| crystal | symmetry | system | method | result |
|---|---|---|---|---|
| Cr3Co3Ge2 | P-6m2, hexagonal | - | LDA | density of states within about 0.2 eV of the Fermi energy 1.188 states/eV per atom |
| Zr2NbCN2 | P-3m1 | - | PBE | density of states within about 0.2 eV of the Fermi energy 0.330 states/eV per atom; polarization-averaged intraband plasma energy 5.810 eV; ab-plane unscreened plasma frequency 5.812 eV; Drude ħω_p (c-axis component) 5.806 eV; (ρλ)_avg over directions 10.51 10⁻¹⁶ Ω m²; product of resistivity and electron mean free path in the ab plane 9.964 10⁻¹⁶ Ω m² |
| Pd3Ru2PtSi3 | Amm2 | +2% biaxial strain in the (001) plane | PBE | density of states within about 0.2 eV of the Fermi energy 0.575 states/eV per atom; ΔE vs. the undeformed cell 6.177 meV per atom; average in-plane normal stress (+ tensile, − compressive) 3.366 GPa |
| Pb2ZrNbO6 | Fm-3m, cubic | - | LAK | density of states within about 0.2 eV of the Fermi energy 0.392 states/eV per atom |
| PtAs2 | Pnnm, orthorhombic | lattice parameters set to NiAs2 values | r2SCAN | density of states within about 0.2 eV of the Fermi energy 0.067 states/eV per atom |
| ZnCuOS | Pmmm, orthorhombic | - | LDA+U | density of states within about 0.2 eV of the Fermi energy 0.415 states/eV per atom; mean magnitude of the group velocity on the Fermi surface 4.333 10⁵ m/s |
| ordered Ta0.5Nb0.5N | Pmm2, orthorhombic | - | LDA | density of states within about 0.2 eV of the Fermi energy 0.074 states/eV per atom |
| Li2Ni3Ga | R-3m | - | PBE | density of states within about 0.2 eV of the Fermi energy 0.608 states/eV per atom |